Crystal, Space group, Case, Method, "Distance from the K atom to its nearest neighbour, Ge (charge +1) [Å]", Displacement of the K atom from the lattice site (charge +1) [Å], "Distance from the K atom to its nearest neighbour, Ge (charge 0) [Å]", Displacement of the K atom from the lattice site (charge 0) [Å], "Distance from the K atom to its nearest neighbour, Ge (charge -1) [Å]", Displacement of the K atom from the lattice site (charge -1) [Å]
zinc-blende GeSi, F-43m, K on Si's site, HSE06, 2.74, 1.26, 2.76, 1.31, 2.77, 1.34